Compound  Space group  Functional  Remark  Result
C4H14Br2N2O  C2/c  r²SCAN+rVV10  -  CBM effective mass 0.75 m0
HfPd6Zn5  Cmmm  r²SCAN  -  NN Pd–Zn separation 2.63 Å; NN Hf–Pd separation 2.72 Å
O6PSc  P21/c  r²SCAN  -  E_above_hull 119 meV/atom; cohesive energy 5.32 eV per atom; density 2.11 g/cc
SbSe3Te  P21/m  r²SCAN+rVV10  -  NN Sb–Se separation 2.56 Å; NN Te–Se separation 2.60 Å
AlLaPd2Zn  I-4m2  r²SCAN  -  average volume per atom 19.6 A^3/atom
Co12Si7Y2  P-6  r²SCAN  -  mean atoms-in-molecules (AIM) basin volume for Y 13.4 Å³; mean atoms-in-molecules (AIM) basin volume for Co 12.3 Å³; mean atoms-in-molecules (AIM) basin volume for Si 12.0 Å³
Nb5VIr2  P-4m2  r²SCAN  metallic, and in good metals electrons carry most of the heat  ratio of bulk to shear moduli (K/G) 2.11; longitudinal sound velocity 5.82 km/s; sound velocity vT (shear mode) 3.14 km/s; mean sound velocity vm 3.50 km/s; Debye temperature TD 410 K; κ_min 1.0 W/m·K
I5In2K3  C2/m  r²SCAN+rVV10  -  CBM effective mass 0.68 m0
Ba2CuMgZn2  Ibam  r²SCAN  -  total magnetic moment per atom 0.09 Bohr magnetons per atom
Ni7Pt2Cu  P-1  r²SCAN  -  bulk modulus K 201 GPa
IrMnNbRu  F-43m  r²SCAN  -  interband part of Im ε(ω) at a photon energy of 3 eV 33; interband part of Im ε(ω) at a photon energy of 5 eV 12
BiSr2  I4/mmm  r²SCAN+rVV10  -  interstitial electron count per f.u. 0.32
CaCu2  Imma  r²SCAN  -  3d-projected electron count per Cu site in the occupied bands 9.9; copper 3d band centre (filled states only, Fermi level at zero) -2.98 eV
Ag8Zn  I4/mmm  r²SCAN  -  interband part of Im ε(ω) at a photon energy of 3 eV 0.45; interband part of Im ε(ω) at a photon energy of 5 eV 3.7
Ba3Sc2MoO9  P-3m1  r²SCAN  -  mean atoms-in-molecules (AIM) basin volume for Ba 21.8 Å³; mean atoms-in-molecules (AIM) basin volume for Sc 8.3 Å³; mean atoms-in-molecules (AIM) basin volume for Mo 8.3 Å³; mean atoms-in-molecules (AIM) basin volume for O 13.2 Å³
HgPdSm  P-62m  r²SCAN  -  mean atoms-in-molecules (AIM) basin volume for Sm 18.9 Å³; mean atoms-in-molecules (AIM) basin volume for Pd 22.5 Å³; mean atoms-in-molecules (AIM) basin volume for Hg 25.1 Å³